At the r2SCAN+rVV10 level, SnS2 (#164) (1T, (0001)[1-100] shear, other stresses relaxed) (remark: the indices depend on the axes' setting, which may be turned 180° about c from the usual one) shows a distance between the Sn-S neighbours that the load stretches most (at 8% shear strain) of 2.579 Å, a distance between the Sn-S neighbours that the load stretches most (at 8.6% shear strain) of 2.579 Å, a distance between the Sn-S neighbours that the load stretches most (at 9.2% shear strain) of 2.578 Å, a distance between the Sn-S neighbours that the load stretches most (at 10.5% shear strain) of 2.579 Å and a distance between the Sn-S neighbours that the load stretches most (at 14% shear strain) of 2.577 Å.